DD-PBE0 gives molecular H$_2$ trapped interstitially in an amorphous In/Ga/Zn oxide, In:Ga:Zn = 2:3:1 (remark: a learned potential made the glass; not checked against measurements) a SD of min. single-hop barrier over void-adjacent sites (H$_2$ → metal-bound H + OH, charge 0) of 0.26 eV and a H$_2$ migration barrier standard deviation (lowest single hop per site, over sites next to voids, defect charge 0) of 0.46 eV.
r²SCAN+rVV10 predicts that the reaction MoO2Cl2 → MoO2Cl* + Cl* at a full inhibitor layer of thiophene (bound by thiophene → C4H3S* + ½ H2; 3.9 per nm²), less one molecule per cell, on clean TiN(100) (1.78 nm² cell) (remark: not checked against measurements; its electronic state is in doubt; the inhibitors move aside, over an unknown barrier) has an apparent barrier (transition state vs. separated reactants) of -3.48 eV, an inhibitor-induced shift in transition-state energy (inhibited minus uninhibited surface, each at its best site) of 0.47 eV and a reaction energy to the adsorbed products, relative to the separated reactants of -3.95 eV.
hybrid DFT (HSE06) gives Sn on Zn's site with added H near the interface of amorphous Al2O3 on amorphous InGaZn4O7 (0.3 Å into the amorphous InGaZn4O7 from interface 1) (remark: one site in one model) a net spin polarization N↑ − N↓ in charge state +1 of 0.00 μB.
DFT (r2SCAN) predicts that BN (space group No. 216) (in tension along [100], other stresses relaxed) (remark: past the first instability in r2SCAN) has a volume change at 27.5% tensile strain of 25.7 %, a volume change at 30% tensile strain of 28.8 %, a volume change at 32.5% tensile strain of 32.0 %, a volume change at 35% tensile strain of 35.3 %, a volume change at 37.5% tensile strain of 38.8 % and a volume change at 40% tensile strain of 42.4 %.
DFT (r2SCAN) predicts that a pair made of the H interstitial and the H interstitial in 2H-MoS$_2$ (space group No. 194) (2H polytype, at the measured lattice, charge 0, Ci symmetry, atom: the other of the defect's two H, with 1 H as neighbours) has a largest wavenumber from the one-atom partial Hessian (rest of the lattice frozen) of 2933 cm^-1, an Einstein wavenumber along the intermediate principal axis (all other atoms fixed) of 583 cm^-1 and an Einstein wavenumber along the softest principal axis (all other atoms fixed) of 443 cm^-1.
ωB97M-V//ωB97X-D3(BJ) gives gaseous S3 (name: trisulfur) a S 3p AO contribution to the excess-electron MO (optimized anion) of 99 % and an excess-electron orbital RMS radius (optimised anion) of 1.9 angstrom.
ωB97M-V//ωB97X-D3(BJ) predicts that the gas-phase dissociation SeH(NMe2)⁻ (in loosely held pieces) → Se(NMe2)⁻ + H (remark: not checked against measurements) has a D(0 K) of 1.77 eV.
RPBE + transition-state theory with r²SCAN vibrations gives adsorbed atomic Ca on the Al-terminated surface of (112)-oriented I4/mmm Al$_4$Ca (ideal cut, lowest-energy termination) (remark: the same calculation in r2SCAN missed its lab check on pure metals' adatoms) a log10 of the defect diffusion coefficient in cm²/s at 300 °C perpendicular to [$\bar{1}$10] of -11.1, a common logarithm of the surface mass-transport product δD (cm³/s) across [$\bar{1}$10] in stoichiometric material at 100 °C of -36.5, a common logarithm of the surface mass-transport product δD (cm³/s) across [$\bar{1}$10] in stoichiometric material at 300 °C of -26.2 and a common logarithm of the surface mass-transport product δD (cm³/s) across [$\bar{1}$10] in stoichiometric material at 400 °C of -23.3.
DFT (r2SCAN) gives P on O's site in monoclinic HfO2 (space group P21/c) (on the O site with 3 Hf neighbours at a mean 2.08 Å, net spin 0 μB at charge +5 and 1 μB at charge +4, in a metastable form at charge +4) (remark: it has rearranged away from the named sites; one charge is never the lowest (negative U); such values missed their lab check) a reorganization energy in charge state +5, from the optimized geometry of charge state +4 of 2.23 eV, a S (q = +5, from the q = +4 geometry) of 43, an energy of the effective phonon mode at charge +5, 1D configuration coordinate for the +5/+4 transition of 49 meV, a reorganization energy in charge state +4, from the optimized geometry of charge state +5 of 1.33 eV, a S (q = +4, from the q = +5 geometry) of 45 and an energy of the effective phonon mode at charge +4, 1D configuration coordinate for the +5/+4 transition of 25 meV.
r²SCAN+rVV10//rev-vdW-DF2 predicts that SiClF2 adsorbed on Si-terminated ZrSi2(021) (axes c < a < b) (remark: the same calculation in rev-vdW-DF2 missed its lab check) has a formation energy with HF(g), SiH$_4$(g), HCl(g) and H$_2$(g) as reference species of -4.58 eV.
hybrid DFT (HSE06) predicts that lutetium-doped ZrO$_2$ in the polar Pca2_1 phase, Lu on 12.5% of cation sites with compensating V_O on 3.12% of O sites (stress-free, one quasi-random Zr28Lu4O62 cell, single domain, axis 1 the long one and 3 along the polarization as counted from fluorite) (remark: not checked against measurements; the polar phase is strongly distorted) has an elastic modulus C44 of 58 GPa, an elastic modulus C55 of 58 GPa and an elastic modulus C66 of 93 GPa.
HSE06 ΔSCF on r²SCAN+rVV10 geometries predicts that a C atom (bonded to 3 H and Ga; one of 3 alike) of intact adsorbed GaMe3 on α-cristobalite SiO2(101) with 2.4 OSiMe3 and 2.4 OH per nm² (coverage 0.61 per nm²) (remark: its lab check passed, but had no case like this; one of several forms of this termination) has a binding energy E$_b$ of the carbon 1s level with respect to the vacuum level of the surface without adsorbates (calibrated to one measured line) of 288.09 eV.